First-principles data

Compound, Space group, System, Method, Remark, Result
alpha-Al2O3, R-3c, Ga on Al's site, r2SCAN with HSE06 band edges, -, highest thermodynamically stable charge state 0.00 e; lowest stable net charge -2 e
Si2ON2, Cmc21, Bi replacing Si, DD-RSH-CAM, a further charge may be stable; this method missed its lab check, highest thermodynamically stable charge state 1 e
CuAu-ordered Ga0.5Al0.5As, P-4m2, "Si replacing Ga, ordered alloy", DD-RSH-CAM, this method missed its lab check, highest thermodynamically stable charge state 1 e; lowest stable net charge 0.00 e
ordered InAs0.25P0.75, P-43m, "interstitial Zn atom, ordered alloy", HSE06, a lower state may be missing; a further charge may be stable; this method missed its lab check, highest thermodynamically stable charge state 2 e; lowest stable net charge 0.00 e
tungstenite (WS2), P63/mmc, Be replacing W, DD-RSH-CAM, -, highest thermodynamically stable charge state 0.00 e
cubic SrTiO3, -, P replacing Ti, r2SCAN with HSE06 band edges, this method missed its lab check, highest thermodynamically stable charge state 1 e; lowest stable net charge 0.00 e
sellaite (MgF2), -, W replacing Mg, r2SCAN with HSE06 band edges, a further charge may be stable; the carriers may be the host's own; a charge may not be stable, highest thermodynamically stable charge state 4 e
rhombohedral YOF, -, interstitial Cu atom, DD-RSH-CAM, a lower state may be missing; the carriers may be the host's own; a charge may not be stable; a further charge may be stable; this method missed its lab check, highest thermodynamically stable charge state 3 e
alpha-SnO, P4/nmm, interstitial Li atom, r2SCAN+rVV10 with HSE06 band edges, a lower state may be missing; this method missed its lab check, highest thermodynamically stable charge state 1 e; lowest stable net charge 0.00 e
ordered Hf0.5Zr0.5O2, P-1, "interstitial Ti atom, ordered alloy", r2SCAN with HSE06 band edges, a lower state may be missing; a further charge may be stable, highest thermodynamically stable charge state 4 e; lowest stable net charge 0.00 e
3C-SiC, -, Fe replacing Si, HSE06, a charge may not be stable; this method missed its lab check, highest thermodynamically stable charge state 2 e
AlAs, -, Si replacing Al, r2SCAN with HSE06 band edges, a further charge may be stable; this method missed its lab check, highest thermodynamically stable charge state 1 e; lowest stable net charge 0.00 e
rutile SnO2, P42/mnm, Sr replacing Sn, HSE06, -, highest thermodynamically stable charge state 2 e; lowest stable net charge -2 e
YAG (Y3Al5O12), -, Zn replacing Y, DD-RSH-CAM, a lower state may be missing; a further charge may be stable; this method missed its lab check, highest thermodynamically stable charge state 3 e; lowest stable net charge -1 e
rhombohedral Bi2Te3, R-3m, interstitial H, HSE06, a lower state may be missing; this method missed its lab check, highest thermodynamically stable charge state 1 e; lowest stable net charge -1 e
C, Fd-3m, interstitial Ru atom, DD-RSH-CAM, a lower state may be missing; this method missed its lab check, highest thermodynamically stable charge state 2 e; lowest stable net charge -1 e
zincblende AlP, F-43m, interstitial As atom, DD-RSH-CAM, a lower state may be missing; the guest may have taken a host atom's site; this method missed its lab check, highest thermodynamically stable charge state 3 e
orthorhombic PbZrO3, -, Mg replacing Zr, HSE06, a further charge may be stable, highest thermodynamically stable charge state 0.00 e; lowest stable net charge -2 e
2H-WSe2, P63/mmc, Hf on W's site, r2SCAN+rVV10 with HSE06 band edges, a lower state may be missing, highest thermodynamically stable charge state 0.00 e
inverse spinel Zn2SnO4, P4122, Ca replacing Sn, DD-RSH-CAM, the carriers may be the host's own; a charge may not be stable, highest thermodynamically stable charge state 2 e
cubic Dy2O3, -, H replacing O, DD-RSH-CAM, a further charge may be stable; this method missed its lab check, highest thermodynamically stable charge state 1 e; lowest stable net charge -1 e
GaP, -, interstitial Fe atom, DD-RSH-CAM, a lower state may be missing; this method missed its lab check, highest thermodynamically stable charge state 2 e; lowest stable net charge 0.00 e
"adsorbed Au atom on suspended monolayer GeS with the puckered, black-phosphorus-like structure", -, -, HSE06, -, q_max (stable charge states) 1 e; lower end of the range of stable charges -1 e
wurtzite BeO, P63mc, interstitial Zn atom, r2SCAN with HSE06 band edges, a lower state may be missing; a further charge may be stable; the guest may have taken a host atom's site, highest thermodynamically stable charge state 2 e
cubic CaF2, -, Al replacing Ca, DD-RSH-CAM, this method missed its lab check, highest thermodynamically stable charge state 1 e; lowest stable net charge -1 e
YAl3N4, Cm, "Mg replacing Al, alloy with ordered site occupancy, 2a crystallographic site with 4 adjacent nitrogen atoms, 1.95 Å away on average", DD-RSH-CAM, a further charge may be stable; this method missed its lab check, highest thermodynamically stable charge state 1 e; lowest stable net charge -1 e
1T-HfS2, P-3m1, Sn replacing S, HSE06, a further charge may be stable, highest thermodynamically stable charge state 4 e
B-Ta2O5, -, interstitial Pt atom, r2SCAN with HSE06 band edges, a lower state may be missing; a further charge may be stable; the carriers may be the host's own; a charge may not be stable, highest thermodynamically stable charge state 6 e
ZnSe, -, Sb replacing Zn, DD-RSH-CAM, a charge may not be stable; a further charge may be stable, highest thermodynamically stable charge state 3 e
α-quartz SiO2, P3221, interstitial As atom, DD-RSH-CAM, a lower state may be missing; a further charge may be stable; this method missed its lab check, highest thermodynamically stable charge state 3 e; lowest stable net charge -3 e
GaAs, -, Ge replacing As, DD-RSH-CAM, a further charge may be stable; this method missed its lab check, highest thermodynamically stable charge state 0.00 e; lowest stable net charge -1 e
ZnTe, -, interstitial Si atom, HSE06, a lower state may be missing; a further charge may be stable; this method missed its lab check, highest thermodynamically stable charge state 2 e